Relaxed structures from a DFT study of interstitial H in amorphous In-Si-Zn oxide (In:Si:Zn = 3:1:2)

They can include metastable forms and reference structures, such as a clean host or a free molecule. Learned potentials proposed many of the starting structures, and made any amorphous part.

A periodic cell (HIn30O85Si10Zn20, charge +1), relaxed in HSE06:
146
Lattice="12.2445 0 0 0 12.2445 0 0 0 12.2445" pbc="T T T"
Zn 6.402 1.196 0.034
Zn 5.035 11.045 0.065
O 11.45 0.965 0.279
Zn 0.933 5.141 0.297
O 6.318 6.971 0.527
O 3.584 7.261 0.514
Zn 9.431 12.174 0.61
In 8.337 3.464 0.736
O 8.889 5.443 0.706
Si 2.105 7.876 0.816
O 0.966 11.294 0.777
In 7.069 9.034 0.947
O 4.054 4.373 0.965
O 0.135 3.51 1.093
In 2.724 0.261 1.198
O 4.879 0.574 1.23
O 6.551 2.616 1.334
O 8.267 10.759 1.286
O 1.109 6.732 1.462
O 10.511 7.817 1.532
O 5.367 10.047 1.749
In 4.933 6.153 1.829
O 2.211 9.04 1.933
In 9.815 9.763 2.342
In 4.587 2.854 2.356
In 8.787 6.595 2.366
O 10.466 11.799 2.396
H 7.981 11.626 2.54
O 2.62 1.914 2.571
Zn 0.934 2.78 2.756
O 8.05 8.523 2.821
O 8.72 3.394 2.893
Zn 7.484 1.871 2.994
In 11.906 7.229 3.024
Zn 0.947 10.187 2.952
O 3.331 11.532 3.071
In 5.472 11.855 3.128
In 3.881 9.348 3.24
O 5.436 4.647 3.254
O 7.656 12.198 3.31
O 11.414 1.898 3.402
O 4.851 7.476 3.506
O 0.64 12.029 3.523
Si 11.317 0.282 3.582
O 11.488 9.269 3.613
O 5.622 1.663 3.703
O 0.328 4.309 3.771
O 10.283 6.007 3.785
In 10.5 3.764 3.975
Zn 7.143 4.385 4.144
O 2.829 5 4.122
O 7.583 6.242 4.063
Zn 6.584 8.332 4.378
O 2.219 9.595 4.522
O 0.849 6.747 4.632
O 5.459 10.112 4.577
In 2.283 0.436 4.65
Si 1.366 5.167 4.679
Zn 4.437 5.838 4.667
O 10.69 12.003 4.977
Zn 8.591 11.95 5.237
Zn 6.086 2.018 5.54
In 8.912 6.822 5.521
O 8.893 10.05 5.492
O 7.634 3.244 5.58
O 4.005 0.351 5.825
In 10.933 9.95 5.778
O 6.745 0.252 5.969
O 1.71 2.021 5.986
O 10.561 3.577 6
O 4.74 3.245 6.145
Si 1.904 9.817 6.067
O 1.075 4.892 6.28
O 7.153 7.931 6.274
O 10.464 7.84 6.404
O 0.525 9.075 6.45
In 5.177 11.03 6.442
O 1.603 11.375 6.417
O 4.842 5.906 6.541
In 0.238 7.008 6.667
In 0.046 2.934 6.932
O 3.225 9.309 6.924
O 9.164 0.549 7.071
Zn 7.997 9.52 7.096
In 3.469 1.853 7.178
In 8.778 3.694 7.234
Si 4.82 4.446 7.231
O 8.59 5.834 7.342
Zn 6.626 6.544 7.697
O 11.093 10.912 7.831
O 11.76 1.098 7.894
Si 10.416 0.165 7.994
In 7.19 0.566 7.98
O 6.713 10.751 7.975
O 6.158 4.499 8.149
Zn 2.04 5.197 8.075
O 3.54 4.015 8.196
O 1.812 7.061 8.178
O 11.575 6.29 8.386
In 0.951 11.821 8.409
O 5.195 1.467 8.517
In 9.799 7.308 8.514
Si 3.286 9.509 8.572
O 4.203 10.881 8.62
O 10.147 3.372 8.72
O 7.775 2.288 8.848
O 0.783 3.784 8.794
O 8.901 9.176 8.819
O 2.457 1.054 8.908
O 1.795 9.907 9.11
O 9.835 0.124 9.539
O 3.925 8.371 9.455
In 6.022 3.149 9.706
O 6.696 7.11 9.651
Zn 5.87 10.613 9.706
In 11.261 4.745 9.768
In 0.781 7.614 9.841
Zn 4.119 0.372 9.914
Zn 10.476 10.347 9.909
In 2.137 2.802 10.02
O 11.198 8.549 10.111
In 9.387 2.1 10.206
O 9.535 6.097 10.247
Zn 7.68 8.738 10.195
O 0.348 11.614 10.496
O 5.96 0.018 10.831
O 4.24 2.895 10.911
O 4.906 5.4 10.881
O 7.491 3.892 11.05
In 4.941 7.482 10.97
O 11.114 3.081 11.145
Zn 1.89 10.374 11.148
O 2.334 4.623 11.217
In 7.644 5.977 11.218
O 12.14 6.102 11.185
O 6.003 9.421 11.228
O 3.317 11.585 11.541
Si 3.903 4.379 11.59
O 1.568 8.494 11.646
O 1.382 1.908 11.699
In 10.465 7.384 11.724
O 8.506 8.159 11.834
O 10.666 10.818 11.984
Si 12.007 11.733 12.012
O 8.614 1.525 12.104
Si 12.161 2.395 12.177

A periodic cell (HIn30O85Si10Zn20, charge +1), relaxed in r2SCAN:
146
Lattice="12.2445 0 0 0 12.2445 0 0 0 12.2445" pbc="T T T"
Zn 6.539 1.093 0.07
Zn 5.053 11.064 0.053
O 11.478 0.949 0.283
Zn 0.982 5.129 0.29
O 6.41 7.024 0.491
O 3.636 7.276 0.522
O 8.729 5.442 0.683
O 0.935 11.229 0.731
Zn 9.406 12.101 0.665
In 8.394 3.412 0.784
Si 2.124 7.858 0.811
O 4.096 4.361 0.983
In 7.005 9.057 0.976
O 0.167 3.509 1.078
In 2.73 0.213 1.212
O 4.925 0.551 1.203
O 8.07 10.819 1.194
O 6.619 2.544 1.379
O 1.147 6.704 1.447
O 10.514 7.533 1.49
O 5.282 10.018 1.728
In 4.997 6.146 1.829
O 2.169 9.042 1.919
In 4.65 2.788 2.334
In 8.799 6.639 2.366
O 10.403 11.864 2.432
O 2.64 1.895 2.562
Zn 0.982 2.805 2.743
O 8.755 3.365 2.919
O 7.92 8.56 2.879
Zn 0.792 10.154 2.876
In 11.869 7.303 3.025
Zn 7.581 1.763 3.053
In 9.027 10.386 3.095
O 3.393 11.533 3.065
In 5.603 11.799 3.103
In 3.832 9.354 3.245
O 5.468 4.614 3.252
O 11.474 1.935 3.409
O 0.651 12.03 3.431
O 4.811 7.446 3.51
O 7.763 12.158 3.538
Si 11.341 0.321 3.576
O 5.655 1.61 3.718
O 0.345 4.346 3.719
O 11.4 9.302 3.654
O 10.259 6.012 3.871
In 10.535 3.789 3.978
O 7.548 6.226 4.033
Zn 7.189 4.337 4.094
O 2.852 4.992 4.103
Zn 6.497 8.221 4.395
O 2.162 9.624 4.502
In 2.298 0.421 4.59
Si 1.383 5.194 4.639
O 0.865 6.777 4.6
O 5.469 10.058 4.571
Zn 4.476 5.764 4.669
O 10.76 12.047 5
O 8.897 10.148 5.332
Zn 8.574 12.164 5.355
In 8.929 6.755 5.508
Zn 6.08 1.989 5.553
O 7.634 3.209 5.557
In 10.987 9.968 5.738
O 3.983 0.317 5.815
O 1.718 2.023 5.935
O 10.559 3.579 6.01
O 6.683 0.252 6.096
Si 1.891 9.823 6.058
O 4.752 3.236 6.168
O 1.078 4.894 6.24
O 7.181 7.922 6.258
O 10.423 7.891 6.411
In 5.152 10.989 6.431
O 1.569 11.381 6.411
O 4.891 5.892 6.548
O 0.537 9.064 6.501
In 0.206 6.997 6.63
In 0.065 2.923 6.894
O 3.238 9.329 6.899
Zn 8.027 9.519 6.994
O 9.159 0.61 7.082
In 3.457 1.823 7.157
In 8.758 3.642 7.229
Si 4.839 4.435 7.261
O 8.576 5.809 7.354
Zn 6.646 6.533 7.68
O 11.059 10.92 7.81
O 11.765 1.11 7.906
Si 10.414 0.191 7.997
Zn 2.042 5.196 8.03
O 6.708 10.643 7.966
In 7.163 0.472 8.094
O 1.818 7.052 8.115
O 3.542 4.02 8.22
O 6.163 4.485 8.207
O 11.551 6.261 8.355
In 0.953 11.813 8.406
O 5.151 1.418 8.537
In 9.792 7.311 8.514
Si 3.288 9.475 8.56
O 4.186 10.861 8.648
O 10.118 3.364 8.735
O 7.764 2.252 8.805
O 0.796 3.785 8.764
O 8.903 9.201 8.76
O 2.445 1.049 8.899
O 1.792 9.847 9.115
O 3.956 8.303 9.388
O 9.798 0.13 9.525
In 6.011 3.036 9.703
In 11.284 4.707 9.739
O 6.734 7.113 9.663
Zn 5.85 10.578 9.699
In 0.81 7.626 9.793
Zn 10.476 10.325 9.834
Zn 4.088 0.345 9.92
In 2.181 2.836 9.995
O 11.196 8.516 10.092
Zn 7.667 8.762 10.131
In 9.341 2.111 10.237
O 9.466 6.139 10.294
O 0.346 11.594 10.465
O 6.007 0.009 10.782
O 4.257 2.884 10.929
O 7.559 3.714 11.02
O 5.053 5.376 10.96
In 4.936 7.495 10.977
In 7.528 5.783 11.137
O 12.203 6.046 11.122
O 11.088 3.082 11.167
O 2.417 4.681 11.198
O 6.008 9.398 11.213
Zn 1.88 10.356 11.161
O 3.32 11.572 11.528
Si 3.964 4.372 11.609
O 1.607 8.46 11.619
O 1.392 1.925 11.653
In 10.542 7.279 11.726
O 8.746 8.634 11.81
O 10.603 10.837 11.885
H 9.209 9.472 12.032
Si 11.972 11.711 11.974
O 8.638 1.464 12.138
Si 12.172 2.387 12.165

A periodic cell (HIn30O85Si10Zn20, charge +1), relaxed in HSE06:
146
Lattice="12.2445 0 0 0 12.2445 0 0 0 12.2445" pbc="T T T"
Zn 6.547 1.072 0.08
Zn 5.065 11.043 0.053
O 11.458 0.975 0.26
Zn 0.992 5.146 0.281
O 6.395 7.054 0.487
O 3.638 7.295 0.527
O 8.642 5.429 0.709
O 0.956 11.289 0.704
Zn 9.421 12.097 0.654
In 8.37 3.404 0.777
Si 2.131 7.875 0.823
O 4.121 4.384 0.973
In 7.01 9.063 0.981
O 0.17 3.519 1.055
In 2.768 0.186 1.24
O 4.967 0.489 1.217
O 8.067 10.826 1.187
O 6.601 2.546 1.38
O 1.154 6.723 1.451
O 10.532 7.452 1.476
In 5.003 6.167 1.82
O 5.291 10.002 1.75
O 2.187 9.059 1.93
In 4.648 2.82 2.337
In 8.81 6.633 2.367
O 10.403 11.838 2.442
O 2.666 1.924 2.453
Zn 0.984 2.784 2.707
O 8.761 3.35 2.91
O 7.941 8.563 2.864
Zn 0.815 10.118 2.944
Zn 7.56 1.764 3.037
In 11.86 7.274 3.029
In 8.981 10.413 3.093
O 3.394 11.543 3.099
In 5.594 11.807 3.114
O 5.464 4.637 3.243
In 3.85 9.356 3.257
O 11.479 1.907 3.395
O 0.66 12.01 3.445
O 4.814 7.451 3.507
O 7.744 12.163 3.545
Si 11.348 0.297 3.575
O 5.637 1.624 3.713
O 0.344 4.31 3.724
O 11.433 9.256 3.669
O 10.252 5.985 3.873
In 10.54 3.758 3.97
O 7.565 6.244 4.027
Zn 7.199 4.355 4.073
O 2.833 4.987 4.121
Zn 6.509 8.218 4.392
O 2.193 9.616 4.531
Si 1.363 5.171 4.646
O 0.833 6.745 4.612
O 5.474 10.069 4.584
In 2.276 0.351 4.656
Zn 4.455 5.777 4.661
O 10.773 12.024 4.998
O 8.899 10.148 5.32
Zn 8.574 12.156 5.364
Zn 6.094 2.023 5.539
In 8.93 6.742 5.509
O 7.639 3.245 5.558
In 10.979 9.95 5.727
O 3.974 0.288 5.844
O 1.725 1.985 5.95
O 10.573 3.528 5.993
O 6.683 0.281 6.096
Si 1.894 9.791 6.085
O 4.745 3.23 6.187
O 1.058 4.873 6.242
O 7.192 7.912 6.258
O 10.41 7.884 6.405
In 5.185 11.001 6.436
O 1.57 11.349 6.433
O 4.874 5.886 6.543
O 0.524 9.047 6.487
In 0.181 6.991 6.636
In 0.077 2.906 6.89
O 3.228 9.295 6.925
Zn 8.039 9.505 7.002
O 9.167 0.611 7.083
In 3.475 1.812 7.157
In 8.791 3.636 7.211
Si 4.817 4.439 7.264
O 8.578 5.794 7.343
Zn 6.644 6.518 7.679
O 11.049 10.919 7.814
O 11.774 1.099 7.891
Si 10.419 0.192 7.998
Zn 2.012 5.197 8.018
O 6.737 10.672 7.959
In 7.17 0.495 8.08
O 1.769 7.049 8.132
O 3.517 4.028 8.212
O 6.127 4.501 8.219
O 11.509 6.231 8.329
In 0.969 11.837 8.414
O 5.164 1.427 8.534
In 9.78 7.288 8.512
Si 3.292 9.481 8.575
O 4.213 10.847 8.635
O 10.113 3.363 8.738
O 7.763 2.266 8.793
O 0.778 3.779 8.758
O 8.91 9.167 8.764
O 2.465 1.063 8.895
O 1.806 9.881 9.123
O 3.925 8.309 9.426
O 9.806 0.157 9.522
In 6.014 3.042 9.69
In 11.276 4.705 9.733
O 6.739 7.11 9.674
Zn 5.872 10.596 9.693
In 0.826 7.63 9.823
Zn 10.522 10.325 9.824
Zn 4.099 0.35 9.925
In 2.201 2.871 9.966
O 11.216 8.507 10.095
In 9.32 2.117 10.232
Zn 7.694 8.736 10.157
O 9.456 6.155 10.313
O 0.335 11.601 10.445
O 6.005 0.017 10.77
O 4.263 2.913 10.912
O 7.538 3.716 11.016
O 5.057 5.404 10.964
In 4.946 7.511 10.983
In 7.517 5.777 11.142
O 12.203 6.047 11.102
O 10.985 3.141 11.213
O 2.432 4.699 11.195
O 6.028 9.407 11.207
Zn 1.877 10.379 11.172
O 1.297 1.975 11.534
O 3.332 11.579 11.544
Si 3.975 4.394 11.603
O 1.607 8.476 11.635
In 10.553 7.288 11.713
O 8.769 8.644 11.834
O 10.627 10.854 11.878
H 9.223 9.484 12.045
Si 11.983 11.749 11.959
O 8.621 1.466 12.136
Si 12.124 2.426 12.132

A periodic cell (HIn30O85Si10Zn20, charge +1), relaxed in r2SCAN:
146
Lattice="12.2445 0 0 0 12.2445 0 0 0 12.2445" pbc="T T T"
Zn 4.929 10.838 0.106
Zn 6.763 0.773 0.311
O 11.541 0.923 0.338
Zn 0.9 5.14 0.34
O 6.352 7.007 0.522
O 3.598 7.266 0.532
O 7.665 11.245 0.614
Zn 9.435 12.061 0.634
O 1.029 11.228 0.719
In 8.285 3.444 0.806
O 8.813 5.43 0.762
Si 2.095 7.849 0.82
In 7.148 9.167 0.866
O 4.123 4.357 0.996
In 2.755 0.308 1.115
O 4.952 0.385 1.059
O 0.176 3.477 1.113
O 6.614 2.412 1.422
O 1.126 6.705 1.484
O 10.557 7.631 1.523
In 4.98 6.164 1.846
O 5.337 9.895 1.772
O 2.142 9.034 1.925
In 8.824 6.741 2.338
In 4.687 2.823 2.39
O 10.386 11.847 2.392
O 2.674 1.911 2.596
Zn 0.99 2.813 2.791
O 8.014 8.739 2.781
Zn 0.805 10.186 2.869
O 8.706 3.339 2.963
O 3.39 11.537 2.993
In 5.612 11.732 3.045
Zn 7.616 1.685 3.094
In 11.872 7.315 3.059
In 3.813 9.337 3.237
O 5.481 4.623 3.28
In 9.27 10.319 3.302
O 11.433 1.939 3.416
O 0.617 12.047 3.435
O 7.79 12.025 3.502
Si 11.307 0.329 3.563
O 4.77 7.431 3.55
O 5.666 1.528 3.717
O 11.354 9.341 3.712
O 0.317 4.341 3.757
O 10.241 6.027 3.881
In 10.496 3.79 4.007
O 7.542 6.342 3.967
Zn 7.234 4.408 4.075
O 2.836 4.959 4.11
Zn 6.464 8.216 4.396
In 2.311 0.456 4.53
O 2.124 9.655 4.463
O 0.878 6.779 4.612
O 5.45 10.052 4.559
Si 1.374 5.186 4.657
Zn 4.447 5.76 4.689
O 10.664 12.002 4.944
O 8.898 10.107 5.435
Zn 8.479 12.113 5.419
Zn 6.118 2.018 5.544
In 8.923 6.743 5.521
O 7.619 3.295 5.576
O 3.944 0.346 5.806
O 1.684 2.039 5.909
In 10.981 9.955 5.861
O 10.529 3.577 6.043
Si 1.867 9.832 6.022
O 6.668 0.309 6.191
O 4.752 3.21 6.165
O 7.164 7.869 6.242
O 1.083 4.913 6.266
O 10.439 7.86 6.441
In 5.133 11.03 6.383
O 1.536 11.379 6.392
O 0.542 9.045 6.497
O 4.874 5.872 6.558
In 0.243 6.984 6.662
O 3.2 9.286 6.839
In 0.046 2.932 6.92
Zn 7.96 9.455 7.032
O 9.1 0.512 7.161
In 3.419 1.848 7.154
In 8.711 3.653 7.294
Si 4.844 4.411 7.258
O 8.584 5.82 7.377
Zn 6.637 6.512 7.717
O 11.075 10.908 7.847
O 11.72 1.105 7.893
O 6.591 10.545 7.877
Si 10.392 0.165 8.041
Zn 2.072 5.195 8.071
O 3.547 3.987 8.207
O 6.176 4.455 8.19
O 1.883 7.06 8.173
In 7.113 0.418 8.251
O 11.608 6.296 8.405
In 0.909 11.79 8.385
In 9.807 7.312 8.533
Si 3.234 9.466 8.486
O 4.062 10.915 8.528
O 5.104 1.397 8.672
O 10.127 3.397 8.767
O 0.814 3.792 8.776
O 8.887 9.215 8.775
O 2.347 1.072 8.858
O 7.756 2.271 8.864
O 1.755 9.795 9.093
O 4.109 8.456 9.347
Zn 5.659 10.271 9.532
O 9.84 0.111 9.591
O 6.698 7.105 9.66
Zn 3.957 0.288 9.8
In 6.008 3.107 9.785
In 11.305 4.732 9.79
In 0.776 7.607 9.81
Zn 10.403 10.331 9.943
In 2.129 2.794 10.052
O 11.183 8.556 10.079
Zn 7.678 8.734 10.15
In 9.399 2.126 10.248
O 9.547 6.106 10.282
O 6.621 12.064 10.367
O 0.402 11.62 10.479
O 4.205 2.879 10.946
O 4.875 5.383 10.876
H 7.318 11.591 10.862
In 4.92 7.455 10.989
O 11.344 2.975 11.058
O 7.481 3.877 11.094
Zn 1.897 10.335 11.122
In 7.651 5.965 11.248
O 12.169 6.1 11.183
O 5.897 9.416 11.229
O 2.312 4.602 11.281
O 3.396 11.537 11.386
Si 3.89 4.36 11.629
O 1.598 8.461 11.622
In 10.501 7.413 11.742
O 1.541 1.827 11.822
O 8.538 8.261 11.797
O 10.674 10.82 11.939
Si 12.034 11.704 11.992
O 8.749 1.557 12.15
Si 0.029 2.332 12.216

A periodic cell (HIn30O85Si10Zn20, charge +1), relaxed in HSE06:
146
Lattice="12.2445 0 0 0 12.2445 0 0 0 12.2445" pbc="T T T"
Zn 4.963 10.838 0.104
Zn 6.776 0.769 0.32
O 11.539 0.954 0.319
Zn 0.915 5.166 0.33
O 6.341 7.026 0.519
O 3.601 7.29 0.544
O 7.675 11.241 0.589
Zn 9.451 12.055 0.616
O 1.065 11.29 0.679
In 8.277 3.433 0.795
O 8.739 5.419 0.783
Si 2.1 7.872 0.828
In 7.159 9.173 0.874
O 4.139 4.363 0.987
O 4.966 0.369 1.082
O 0.191 3.495 1.098
In 2.787 0.272 1.152
O 6.616 2.41 1.425
O 1.132 6.731 1.488
O 10.569 7.553 1.514
In 4.982 6.173 1.833
O 5.356 9.904 1.787
O 2.151 9.061 1.929
In 8.827 6.735 2.34
In 4.695 2.828 2.382
O 10.39 11.827 2.392
O 2.689 1.909 2.557
Zn 0.993 2.805 2.764
O 8.052 8.743 2.762
O 8.717 3.329 2.956
Zn 0.809 10.139 2.955
O 3.403 11.536 3.026
Zn 7.615 1.682 3.089
In 11.854 7.285 3.065
In 5.616 11.735 3.058
In 3.829 9.34 3.237
O 5.474 4.632 3.267
In 9.275 10.322 3.318
O 11.441 1.911 3.411
O 0.627 12.023 3.444
O 4.769 7.434 3.539
O 7.788 12.02 3.505
Si 11.316 0.304 3.557
O 5.666 1.535 3.713
O 11.347 9.306 3.72
O 0.309 4.315 3.767
O 10.228 6.002 3.888
In 10.499 3.761 4.004
O 7.553 6.354 3.967
Zn 7.238 4.417 4.054
O 2.81 4.961 4.13
Zn 6.455 8.203 4.413
O 2.149 9.625 4.484
In 2.304 0.435 4.556
O 0.838 6.759 4.625
O 5.451 10.055 4.571
Si 1.348 5.175 4.669
Zn 4.426 5.762 4.678
O 10.672 11.967 4.931
O 8.9 10.099 5.438
Zn 8.467 12.095 5.429
Zn 6.126 2.039 5.538
In 8.923 6.734 5.523
O 7.623 3.317 5.573
O 3.936 0.333 5.819
O 1.689 2.019 5.917
In 10.969 9.939 5.871
O 10.541 3.531 6.03
Si 1.871 9.813 6.038
O 6.664 0.326 6.198
O 4.746 3.203 6.183
O 7.171 7.852 6.248
O 1.055 4.907 6.274
O 10.43 7.849 6.441
In 5.148 11.043 6.382
O 1.542 11.36 6.396
O 4.855 5.864 6.549
O 0.532 9.037 6.483
In 0.227 6.985 6.675
In 0.056 2.92 6.918
O 3.192 9.267 6.859
Zn 7.957 9.438 7.045
O 9.101 0.495 7.165
In 3.429 1.841 7.15
In 8.739 3.643 7.272
Si 4.821 4.415 7.261
O 8.59 5.802 7.365
Zn 6.638 6.493 7.727
O 11.724 1.094 7.868
O 6.596 10.556 7.867
O 11.076 10.908 7.851
Si 10.396 0.163 8.038
Zn 2.041 5.198 8.07
In 7.108 0.426 8.249
O 3.519 3.994 8.197
O 6.139 4.47 8.202
O 1.844 7.062 8.195
O 11.583 6.289 8.4
In 0.921 11.809 8.376
In 9.793 7.291 8.533
Si 3.233 9.479 8.496
O 4.069 10.919 8.518
O 5.111 1.406 8.674
O 2.357 1.09 8.845
O 7.755 2.274 8.848
O 10.116 3.399 8.766
O 0.791 3.785 8.779
O 8.89 9.179 8.776
O 1.76 9.823 9.094
O 4.099 8.476 9.37
Zn 5.657 10.276 9.524
O 9.857 0.131 9.587
O 6.704 7.102 9.674
Zn 3.951 0.294 9.796
In 6.015 3.108 9.77
In 11.286 4.735 9.785
In 0.771 7.606 9.837
Zn 10.457 10.339 9.939
In 2.151 2.828 10.027
O 11.189 8.546 10.095
In 9.384 2.128 10.237
Zn 7.702 8.716 10.176
O 9.53 6.111 10.294
O 6.621 12.058 10.351
O 0.403 11.639 10.452
O 4.214 2.913 10.924
O 4.881 5.417 10.891
H 7.308 11.591 10.859
In 4.928 7.475 10.998
O 11.248 3.033 11.1
O 7.462 3.875 11.092
Zn 1.903 10.358 11.123
O 12.16 6.101 11.171
O 5.921 9.418 11.221
O 2.33 4.63 11.272
In 7.631 5.954 11.254
O 3.423 11.541 11.396
Si 3.901 4.383 11.622
O 1.606 8.475 11.628
O 1.485 1.877 11.733
In 10.493 7.408 11.736
O 8.552 8.265 11.827
O 10.715 10.848 11.928
Si 12.06 11.751 11.97
O 8.739 1.561 12.139
Si 0.002 2.373 12.186

A periodic cell (HIn30O85Si10Zn20, charge -1), relaxed in r2SCAN:
146
Lattice="12.2445 0 0 0 12.2445 0 0 0 12.2445" pbc="T T T"
Zn 4.955 11.055 0.088
Zn 6.46 1.235 0.216
O 11.451 1.028 0.33
Zn 0.923 5.204 0.277
O 6.362 7.015 0.487
O 3.622 7.321 0.508
O 8.867 5.454 0.636
Zn 9.348 12.127 0.631
In 8.397 3.471 0.767
Si 2.126 7.898 0.815
In 7.111 9.097 0.818
O 0.9 11.296 0.785
O 4.079 4.359 0.998
O 0.136 3.576 1.108
O 7.942 10.969 1.229
In 2.684 0.252 1.283
O 4.815 0.727 1.342
O 10.597 7.637 1.445
O 6.649 2.632 1.482
O 1.179 6.729 1.473
O 5.309 10.036 1.681
In 4.993 6.137 1.798
O 2.181 9.071 1.941
In 8.889 6.704 2.257
In 4.634 2.784 2.41
O 10.39 11.867 2.446
O 2.602 1.908 2.686
Zn 0.963 2.827 2.745
O 7.954 8.595 2.78
O 8.815 3.358 2.89
In 11.925 7.345 3.003
Zn 0.874 10.166 2.977
In 8.94 10.463 3.09
O 3.371 11.531 3.104
In 5.619 11.823 3.061
Zn 7.616 1.817 3.161
In 3.879 9.365 3.215
O 5.451 4.612 3.267
O 11.485 1.923 3.414
O 4.818 7.434 3.481
O 0.661 12.039 3.471
Si 11.342 0.309 3.59
O 7.773 12.212 3.646
O 11.511 9.301 3.715
O 5.683 1.604 3.802
O 0.364 4.342 3.755
O 10.349 6.008 3.774
O 7.646 6.143 3.835
In 10.561 3.787 3.945
Zn 7.188 4.308 4.077
O 2.866 4.965 4.106
Zn 6.559 8.139 4.244
O 5.533 10.076 4.437
In 2.31 0.503 4.615
Zn 4.484 5.771 4.646
O 0.92 6.786 4.588
O 2.262 9.582 4.586
Si 1.407 5.199 4.65
O 10.771 12.047 5.021
O 8.915 10.159 5.296
In 9.037 6.595 5.401
Zn 8.593 12.163 5.447
O 7.663 3.114 5.497
Zn 6.115 1.855 5.669
In 11.001 9.963 5.746
O 4.012 0.363 5.841
O 1.762 2.077 5.993
O 10.58 3.613 5.981
O 7.321 7.676 5.986
Si 1.927 9.874 6.116
O 4.819 3.217 6.17
O 6.713 0.106 6.314
O 1.108 4.923 6.255
O 10.48 7.852 6.307
In 5.087 10.94 6.308
O 1.571 11.44 6.386
O 4.893 5.898 6.51
In 0.262 7.04 6.609
O 0.573 9.117 6.565
Zn 7.967 9.34 6.782
In 0.085 2.996 6.919
O 3.268 9.495 7.02
O 9.214 0.725 7.098
In 3.501 1.857 7.224
In 8.772 3.566 7.211
Si 4.869 4.446 7.23
O 8.643 5.735 7.282
O 6.091 9.459 7.336
Zn 6.699 6.538 7.602
O 11.077 10.978 7.808
O 11.831 1.156 7.873
Si 10.468 0.264 7.991
Zn 2.077 5.235 8.062
O 1.845 7.087 8.099
O 3.566 4.052 8.187
O 6.193 4.521 8.166
In 7.276 0.338 8.31
O 11.603 6.308 8.327
H 5.979 9.72 8.256
In 9.811 7.31 8.412
In 0.973 11.859 8.412
O 8.833 9.141 8.529
O 5.144 1.499 8.62
O 10.2 3.366 8.696
Si 3.385 9.61 8.696
O 7.771 2.297 8.785
O 0.829 3.83 8.795
O 2.453 1.058 8.942
O 4.403 10.874 8.876
O 1.857 10.014 9.165
O 9.916 0.227 9.541
O 3.772 8.315 9.525
O 6.711 7.122 9.569
In 6.027 3.125 9.716
In 11.286 4.782 9.737
In 0.85 7.686 9.783
Zn 10.588 10.469 9.909
Zn 4.118 0.345 9.958
In 2.181 2.839 10.036
O 11.218 8.632 10
Zn 7.688 8.796 10.009
Zn 6.421 10.971 9.973
In 9.344 2.194 10.224
O 9.568 6.131 10.185
O 0.305 11.655 10.506
O 4.228 2.935 10.936
O 4.963 5.423 10.932
In 4.983 7.531 10.949
O 7.546 3.861 11.025
O 5.828 0.153 11.094
In 7.668 5.984 11.15
O 12.196 6.164 11.113
O 11.102 3.153 11.17
O 2.36 4.694 11.235
O 6.017 9.49 11.179
Zn 1.841 10.415 11.213
Si 3.923 4.414 11.621
In 10.506 7.475 11.65
O 3.248 11.634 11.619
O 1.374 1.968 11.71
O 8.523 8.229 11.671
O 1.538 8.526 11.661
O 10.592 10.908 11.932
Si 11.951 11.789 12.03
O 8.636 1.539 12.118
Si 12.152 2.454 12.193
